Computed values

HSE06 predicts that a Co_Cu center (site 6 of 6) in monoclinic Cu11Sb3 [Pm] (1 out of 22) has a ΔE_sub of 0.06 eV.

PBEsol gives a Hf_In center (site 2 of 2) in monoclinic indium vanadate [C2/m] (1 out of 4) a ΔE_sub of -4.49 eV.

r²SCAN gives In substituting for Al in chalcopyrite CuAlSe2 [I-42d] (1 in 8) a ΔE_sub of 0.90 eV.

r²SCAN gives an O_F center (site 3 of 3) in orthorhombic Sn2BaF5I [Pmma] (1 out of 20) a ΔE_sub of 3.17 eV.

BEEF-vdW predicts that a Ni_Ag center in hexagonal In3Ag2Au3 [P6_3/mcm] (1 out of 8) (remark: doubtful: it includes the strain energy of another functional's geometry) has a ΔE_sub of 0.58 eV.

r²SCAN predicts that a Cd_Al center in orthorhombic AlY4S3 [Cmmm] (1 out of 4) has a ΔE_sub of 0.37 eV.

PBEsol gives a Li_Mg center (site 3 of 3) in orthorhombic AlPt3Mg2 [Cmmm] (1 out of 12) a ΔE_sub of 0.28 eV.

r²SCAN predicts that Pt substituting for Pd in La2Ir3PdAl4 [P-4m2] (1 in 4) has a ΔE_sub of -0.66 eV.

r²SCAN predicts that Zr substituting for Hf (site 1 of 3) in ScHf5C6 [C2/m] (1 in 20) has a ΔE_sub of 0.19 eV.

HSE06 gives a Sn_Ge center in tetragonal Ti2Ge [I4/mmm] (1 out of 10) a ΔE_sub of 1.14 eV.

LDA gives Rb substituting for K in KHgC2N2I [Cmcm] (1 in 6) (remark: doubtful: it includes the strain energy of another functional's geometry) a ΔE_sub of -0.08 eV.

LDA gives a Zn_Ga center (site 5 of 6) in monoclinic Ga6NP3As2 [Pm] (1 out of 12) (remark: doubtful: it includes the strain energy of another functional's geometry) a ΔE_sub of 0.40 eV.

PBEsol gives an Ir_Si center in cubic trinickel silicide [Pm-3m] (1 out of 8) a ΔE_sub of 3.10 eV.

LDA gives Al substituting for Zn (site 2 of 3) in Cd3Zn3S2Se4 [Cm] (1 in 9) (remark: doubtful: it includes the strain energy of another functional's geometry) a ΔE_sub of 0.54 eV.

MS-B86bl gives Rh substituting for Ti in TiO2-II [Pbcn] (1 in 8) (remark: doubtful: it includes the strain energy of another functional's geometry) a ΔE_sub of 7.51 eV.

r²SCAN gives a N_S center (site 3 of 4) in triclinic MoLiS2 [P-1] (1 out of 24) a ΔE_sub of 2.04 eV.

HSE06 predicts that a Sb_Sn center in monoclinic Bi2SnPd6 [Cm] (1 out of 4) (remark: doubtful) has a ΔE_sub of 0.39 eV.

rev-vdW-DF2 gives an I_S center (site 1 of 2) in monoclinic Sn4AsSeS2 [P2/m] (1 out of 8) (remark: doubtful: it includes the strain energy of another functional's geometry) a ΔE_sub of 0.52 eV.

LDA predicts that a F_O center (site 5 of 7) in triclinic V2BaP4O14 [P-1] (1 out of 28) (remark: doubtful: it includes the strain energy of another functional's geometry) has a ΔE_sub of 1.34 eV.

r²SCAN predicts that Ni substituting for Co in Ta9Co2S6 [P-62m] (1 in 4) has a ΔE_sub of -0.23 eV.

HSE06 gives a Zn_Ga center in MAX-phase GaTa2C (1 out of 8) a ΔE_sub of 0.43 eV.

HSE06 predicts that an In_Ag center in β-silver aluminate (1 out of 8) has a ΔE_sub of -0.36 eV.

LDA gives a Ba_K center in monoclinic PbKF2Br [C2/c] (1 out of 6) a ΔE_sub of -0.48 eV.

r²SCAN gives an O_N center (site 3 of 4) in monoclinic InScY6N8 [P2/m] (1 out of 16) a ΔE_sub of -2.97 eV.